Simulation summary

Compound & System & Method & Volume per cation [Å^3] & c/a ratio & Average internal cell parameter u, in units of c \\
\hline
wurtzite ZnO alloyed with Ca at 25% of the cation sites & stress-free, one quasi-random Zn36Ca12O48 cell & r²SCAN+rVV10 & 25.58 & 1.543 & 0.3942 \\